crystal  method  remark  minimum bond length from adsorbed-species carbon to surface molybdenum [Å]  minimum bond length from adsorbed-species hydrogen to surface molybdenum [Å]  minimum bond length from adsorbed-species oxygen to surface molybdenum [Å]  C–H bond length in the adsorbate [Å]  C–O bond length in the adsorbate [Å]  O–H bond length in the adsorbate [Å]
CHOH/Mo(110)  rev-vdW-DF2  some starts fell apart, so it may be short-lived  2.11  2.05  2.28  1.16  1.45  0.98